Computed values

Cu4BiAs3S4 (space group Pm)
functional: GGA-PBEsol
volume: 20.0 Å³/atom